{"formula": "orthorhombic cesium thallium bromide (CsTl3Br4)", "sg": "Cmmm, no. 65", "xc": "r²SCAN shifted to the HSE06 gap + SOC", "direct absorption onset at α = 1 μm⁻¹ [eV]": 2.98, "calculated absorption onset relative to the band gap [eV]": 0.06, "direct absorption onset at α = 10 μm⁻¹ [eV]": 3.74, "absorption coefficient at 589 nm from direct transitions [per μm]": 0.00, "ideal solar conversion efficiency of a 0.5 micron thick PV cell without phonon-assisted absorption [%]": 4.7}
{"formula": "orthorhombic (NO2)TaF6", "sg": "Cmmm, no. 65", "xc": "r²SCAN+rVV10 shifted to the HSE06 gap", "direct absorption onset at α = 1 μm⁻¹ [eV]": 6.25, "calculated absorption onset relative to the band gap [eV]": 0.19, "direct absorption onset at α = 10 μm⁻¹ [eV]": 6.74, "absorption coefficient at 589 nm from direct transitions [per μm]": 0.00, "ideal solar conversion efficiency of a 0.5 micron thick PV cell without phonon-assisted absorption [%]": 0.0}
{"formula": "rhombohedral ordered Rb0.8Na0.2I", "sg": "R-3m, no. 166", "xc": "r²SCAN+rVV10 shifted to the HSE06 gap", "direct absorption onset at α = 1 μm⁻¹ [eV]": 4.81, "calculated absorption onset relative to the band gap [eV]": 0.04, "direct absorption onset at α = 10 μm⁻¹ [eV]": 5.69, "absorption coefficient at 589 nm from direct transitions [per μm]": 0.00, "ideal solar conversion efficiency of a 0.5 micron thick PV cell without phonon-assisted absorption [%]": 0.0}
{"formula": "tetragonal rubidium lithium titanium sulfide (Rb2Li2TiS4)", "sg": "P42/mcm, no. 132", "xc": "r²SCAN+rVV10 shifted to the HSE06 gap", "direct absorption onset at α = 1 μm⁻¹ [eV]": 3.70, "calculated absorption onset relative to the band gap [eV]": 0.38, "direct absorption onset at α = 10 μm⁻¹ [eV]": 3.89, "absorption coefficient at 589 nm from direct transitions [per μm]": 0.00, "ideal solar conversion efficiency of a 0.5 micron thick PV cell without phonon-assisted absorption [%]": 0.6}